Calculated properties

non-crystalline Ga2O3, O atom (bonded to 3 Ga; 2.48 Å from the defect) at an O vacancy holding one H (charge -1; as H on metal; the missing O was bonded to 3 Ga; nearest metals Ga at 2.0 Å, Ga at 2.0 Å, Ga at 2.6 Å, Ga at 2.7 Å and Ga at 3.0 Å) by LAK on r²SCAN geometries (remark: such values missed their lab check; a learned potential made the glass; metals trap two of the electrons) → ¹⁷O QCC (C_Q) 4.38 MHz
amorphous gallium zinc oxide with an atomic Ga:Zn ratio of 1:5, O atom (bonded to 4 Zn; 2.82 Å from the defect) at an O vacancy (charge 0; the missing O was bonded to 1 Ga and 2 Zn; nearest metals Zn at 1.6 Å, Zn at 1.6 Å, Ga at 1.6 Å, Zn at 3.2 Å and Zn at 3.4 Å) by r2SCAN (remark: such values missed their lab check; a learned potential made the glass) → ¹⁷O QCC (C_Q) 2.18 MHz, electric-field-gradient (EFG) asymmetry η 0.85
amorphous indium zinc oxide with an atomic In:Zn ratio of 1:2, O atom (bonded to 2 In and 2 Zn; 2.53 Å from the defect) at an O vacancy (charge +2; the missing O was bonded to 1 In and 3 Zn; nearest metals Zn at 1.8 Å, In at 2.5 Å, Zn at 2.5 Å, Zn at 2.6 Å and In at 3.3 Å) by r2SCAN (remark: such values missed their lab check; a learned potential made the glass; includes a lasting rearrangement of the glass) → ¹⁷O QCC (C_Q) 3.44 MHz, electric-field-gradient (EFG) asymmetry η 0.70
amorphous indium gallium oxide with an atomic In:Ga ratio of 2:1, O atom (bonded to 3 In at 2.03 to 2.12 Å), defect-free, quenched sample 4 by r²SCAN with semicore states (remark: such values missed their lab check; a learned potential made the glass) → ¹⁷O QCC (C_Q) 5.46 MHz
a-InGaZnO (In:Ga:Zn = 1:1:4), O atom (neighbours Ga at 1.87 Å (which has 4 O), Zn at 1.94 Å (4 O), In at 2.13 Å (5 O); 2.86 Å from the defect) at an O vacancy (charge +2; the missing O was bonded to 1 In and 2 Zn; nearest metals Zn at 1.9 Å, Zn at 2.2 Å, Zn at 2.6 Å, In at 3.0 Å and In at 3.4 Å) by r2SCAN (remark: such values missed their lab check; a learned potential made the glass) → ¹⁷O QCC (C_Q) 4.08 MHz, electric-field-gradient (EFG) asymmetry η 0.23
amorphous Ga-Zn oxide (Ga:Zn = 1:2), O atom (bonded to 2 Ga and 2 Zn; 3.63 Å from the defect) at an O vacancy holding one H (charge -1; as H on metal; the missing O was bonded to 1 Ga and 2 Zn; nearest metals Zn at 1.5 Å, Ga at 1.6 Å, Zn at 1.9 Å, Ga at 3.2 Å and Zn at 3.2 Å) by LAK on r²SCAN geometries (remark: such values missed their lab check; a learned potential made the glass; metals trap two of the electrons, and in HSE06 such forms are almost never as stable as charge +1; the sign means little, as η is near 1) → ¹⁷O QCC (C_Q) -1.71 MHz
amorphous indium zinc oxide with an atomic In:Zn ratio of 5:1, O atom (bonded to 2 In and 1 Zn; 3.97 Å from the defect) at interstitial H (charge -1; as H on metal; nearest metals In at 1.8 Å, In at 1.9 Å, In at 2.1 Å, Zn at 3.1 Å and In at 3.4 Å) by LAK on r²SCAN geometries (remark: such values missed their lab check; a learned potential made the glass; the structure isn't a minimum in HSE06; usually not the lowest form at this charge) → ¹⁷O QCC (C_Q) 4.76 MHz
amorphous indium gallium oxide with an atomic In:Ga ratio of 3:1, O atom (bonded to 2 In and 1 Ga; 3.75 Å from the defect) at an O vacancy (charge +2; the missing O was bonded to 3 In and 1 Ga; nearest metals In at 1.9 Å, In at 2.2 Å, Ga at 2.4 Å, In at 2.6 Å and In at 3.3 Å) by LAK on r²SCAN geometries (remark: such values missed their lab check; a learned potential made the glass) → ¹⁷O QCC (C_Q) 4.20 MHz
amorphous In-Ga oxide (In:Ga = 1:1), O atom (bonded to 1 In and 2 Ga; 3.41 Å from the defect) at an O vacancy with one H 2.1 Å away (charge -1; as H on metal; the missing O was bonded to 1 In and 2 Ga; the metals nearest to the vacant site are Ga at 1.4 Å, In at 1.7 Å, Ga at 2.5 Å, Ga at 3.4 Å and Ga at 3.4 Å) by HSE06 on r²SCAN geometries (remark: such values missed their lab check; a learned potential made the glass; the structure isn't a minimum in HSE06; metals trap two of the electrons, and in HSE06 such forms are almost never as stable as charge +1) → ¹⁷O QCC (C_Q) 3.07 MHz
low-density a-InGaZnO4 (ρ = 5.53 g/cm³), O atom (bonded to 2 In and 1 Ga; 3.53 Å from the defect) at an O vacancy holding one H (charge -1; as H on metal; the missing O was bonded to 3 In and 1 Zn; nearest metals Zn at 2.1 Å, In at 2.3 Å, In at 2.5 Å, In at 2.5 Å and In at 2.8 Å) by r2SCAN (remark: such values missed their lab check; a learned potential made the glass; it may ionize in a larger cell; metals trap two of the electrons, and in HSE06 such forms are almost never as stable as charge +1) → ¹⁷O QCC (C_Q) 4.73 MHz, electric-field-gradient (EFG) asymmetry η 0.46
a-InGaZnO (In:Ga:Zn = 4:1:1), O atom (bonded to 1 In, 1 Ga and 1 Zn; 3.75 Å from the defect) at an O vacancy (charge 0; the missing O was bonded to 2 In, 1 Ga and 1 Zn; nearest metals Zn at 1.7 Å, Ga at 1.7 Å, In at 2.4 Å, In at 2.4 Å and Ga at 3.3 Å) by LAK on r²SCAN geometries (remark: such values missed their lab check; a learned potential made the glass) → ¹⁷O QCC (C_Q) 4.69 MHz
a-InGaZnO (In:Ga:Zn = 1:1:2), O atom (bonded to 1 In, 1 Ga and 1 Zn at 1.83 to 2.11 Å), defect-free, quenched sample 8 by r²SCAN with semicore states (remark: such values missed their lab check; a learned potential made the glass) → ¹⁷O QCC (C_Q) -4.69 MHz